Simulation summary

r2SCAN meta-GGA run on MgB₄ in #62 finished: formation energy = -0.2 eV per atom [observed: formation enthalpy = -105.1 kJ/mol (298 K)]
HSE06 hybrid DFT run on HgIn₄As₄Se in #160 finished: formation energy = -0.4 eV per atom
DFT (PBEsol) run on EuCa₂SnPb₃ in #15 finished: formation energy = -0.5 eV per atom
PET-OMat-S+D3(BJ) (machine-learned potential) run on Mg₂NiBr₆ in #12, atomically thin sheet, 1 layer thick finished: formation energy = -1.3 eV per atom
DFT (PBEsol) run on Co₄CuPt₃Ni₆ in #1 finished: formation energy = 0.0 eV per atom
PET-OMat-S (machine-learned potential) run on NbRh₂Al in #123 finished: formation energy = -0.8 eV per atom
rVV10 run on MoVSe2Te2 in Pm finished: formation energy = -0.4 eV per atom
PET-OMAD-S (machine-learned potential) run on ScAgTe₂ in #164 finished: formation energy = -0.8 eV per atom
r²SCAN+SOC run on W₄Rh₅Zn in #123 (remark: doubtful: it includes the strain energy of another functional's geometry) finished: formation energy = -0.2 eV per atom
r2SCAN meta-GGA run on Rb₂Cu₂HfTe₄ in #21 finished: formation energy = -0.9 eV per atom
PET-OMAD-S (machine-learned potential) run on TaNb4Ru5 in P4/m finished: formation energy = -0.2 eV per atom
r²SCAN+rVV10 run on Sr₂NiCu in #160 finished: formation energy = 0.0 eV per atom
HSE06 hybrid DFT run on Zr2Ir6B in Fm-3m finished: formation energy = -1.0 eV per atom
r2SCAN meta-GGA run on La₃LuO₆ in #8 finished: formation energy = -3.7 eV per atom
r2SCAN meta-GGA run on ordered TaPtSi₀.₇₅Ge₀.₂₅ in #8 finished: formation energy = -0.5 eV per atom
DFT (PBEsol) run on ordered Ni₂AlSi₂.₅Ge₀.₅ in #1 finished: formation energy = -0.5 eV per atom